Computed values

Mo substituting for Si at the coincidence interface of tetragonal MoSi2(110) with β-Si3N4(0001), substituting on the most open Si site, one antisite atom per 0.53 nm², matched at 3:1 surface cells, rotated by 29.9°, Si3N4 strained by 3.1% and 2.8% by r²SCAN (remark: not checked against measurements; an idealized interface, with no sites tried inside the Si3N4; the antisite atom relaxes over 1 Å off that site) -> segregation energy relative to a substitutional site in bulk MoSi2 (negative = favorable segregation) -2.67 eV
amorphous Si3N4 film surface with NH2 and NH site densities of 4.3 and 4.3 nm⁻², respectively, bis(ethylcyclopentadienyl)ruthenium adsorbed on a full inhibitor layer of HCOOH (bound by HCOOH + NH2* → CHO2* + NH3; 4.3 per nm²), 1.16 nm² slab cell, gas phase at 10 Pa by transition-state theory on optB88-vdW//r²SCAN+rVV10 (remark: not checked against measurements; one patch of a glass that a learned potential made; the slab has a lower form; with estimated vibrations) -> base-10 logarithm of the equilibrium fractional coverage of the intact adsorbate at 250 °C, without reactions -2.5
hydroxylated m-HfO2(-111), OH_t = 2.3 nm⁻² and OH_br = 2.3 nm⁻² (t = terminal, br = bridging), reaction O-H* + SiPh(OMe)3 → O-SiPh(OMe)2* + MeOH (first ligand exchange), in-plane supercell area 1.31 nm² by r²SCAN+rVV10 -> ZPE(adsorbed state before reaction) − ZPE(separated reactants) 0.01 eV, zero-point energy correction to the reaction energy from the separated reactants to the separated products -0.02 eV
removal of one oxygen atom from an isolated LuOCl molecule to leave LuCl by B2GP-PLYP-D3(BJ)//ωB97X-D3(BJ) (remark: not checked against measurements) -> D_0 5.49 eV
clean (100)-oriented TiN surface, reaction [C2H5O]* + Ru(EtCp)(dmpd) → dmpd* + [C2H5O]Ru(EtCp) (Ru(EtCp)(dmpd) = (2,4-dimethylpentadienyl)(ethylcyclopentadienyl)ruthenium) at a full inhibitor layer of ethanol (bound by EtOH → C2H5O* + ½ H2; 6.7 per nm²), 1.78 nm² slab cell, gas phase at 10 Pa by transition-state theory on r²SCAN+rVV10 (remark: not checked against measurements; from a constrained structure, not a true saddle; its electronic state is in doubt; with estimated vibrations) -> log10 of the attempt frequency for reaction from the adsorbed state in s⁻¹ at 250 °C 13.6, log10[k(250 °C)/s⁻¹] for the adsorbed precursor state reacting -46.7
CH3CHC* → CH2CHC* + H* on the Al-terminated Al3Ti(110) surface by harmonic transition-state theory on rev-vdW-DF2 (remark: this method missed its lab check on barriers) -> log10 of the rate constant of the forward reaction in s⁻¹ at 200 °C 0.9, log10 of the rate constant of the forward reaction in s⁻¹ at 300 °C 3.0, log10 of the rate constant of the forward reaction in s⁻¹ at 400 °C 4.6, lg(k_rev/s⁻¹) at 300 °C, site-normalised, unit coverages 5.1
reactant complex of the gas-phase abstraction Mo(PhEt)2 + OH → Mo(cyclo[C(CHCH3)CHCHCHCHCH])(PhEt) + H2O, doublet; PhEt: ethylbenzene by ωB97M-V//ωB97X-D3(BJ) (remark: not checked against measurements) -> enthalpy minus the summed enthalpies of the isolated reactants, all at 298 K -113.8 kJ/mol
clean (110)-oriented molybdenum surface, one impact of a neutral 5 eV Cl atom, incidence: normal, aim offset: 0.1 Å from the highest Mo, impact parameters: 0.10 Å (Mo, top) and 1.47 Å (Mo, 2.1 Å below top), slab: 0 K, frame: max. force on projectile by r²SCAN molecular dynamics (remark: one trajectory, not a mean) -> force on the bombarding species 33.3 eV/Å, nearest-neighbour projectile–Mo separation dNN 1.68 Å, depth of the incident particle beneath the highest host atom (negative when above) -1.68 Å, E_kin,proj 0.72 eV